{"formula": "Pt(111)/Ba3MgNb2O9(0001) junction", "xc": "r²SCAN+rVV10", "shortest distance across [Å]": 2.19, "interface dipole [eV]": 3.39}
{"formula": "Ccce AuSn4(010) on Fm-3m LaP(100)", "xc": "r²SCAN+rVV10", "shortest distance across [Å]": 2.42, "interface dipole [eV]": 0.94}